With r²SCAN, we obtain for In on Si's site next to Zn on Si's site in diamond cubic Si (Fd-3m) (in its lowest form at each charge) a lowest principal elastic dipole moment at charge 0 (positive sign: defect expands the lattice) of -0.9 eV, a P_2 (q = 0), elastic dipole tensor eigenvalue with P_1 ≤ P_2 ≤ P_3 (positive for expansion) of 8.8 eV and an elastic dipole tensor, max. principal value (q = 0, > 0 for expansion) of 15.3 eV. With DD-r2SCAN, we obtain for a nearest-neighbor Ca_Zr–V_O pair in monoclinic zirconia (lowest formation energy configuration for each q) (remark: not checked against measurements) a lowest eigenvalue of the elastic dipole tensor in charge state -2, with the Fermi level at the VBM (positive for lattice expansion) of 5.7 eV, a middle of the three eigenvalues of the elastic dipole P, charge state q = -2, Fermi level pinned at the VBM, P > 0 for expansion of 6.4 eV and a largest principal value of the elastic dipole tensor in charge state -2 with the Fermi level at the VBM (positive for lattice expansion) of 14.9 eV. With HSE06, we obtain for a nearest-neighbor N_O–Y_Hf pair in baddeleyite-type hafnium oxide (lowest formation energy configuration for each q) (remark: not checked against measurements) a lowest eigenvalue of the elastic dipole tensor in charge state +4, with the Fermi level at the VBM (positive for lattice expansion) of 12.6 eV, a middle of the three eigenvalues of the elastic dipole P, charge state q = +4, Fermi level pinned at the VBM, P > 0 for expansion of 29.1 eV and a largest principal value of the elastic dipole tensor in charge state +4 with the Fermi level at the VBM (positive for lattice expansion) of 29.8 eV.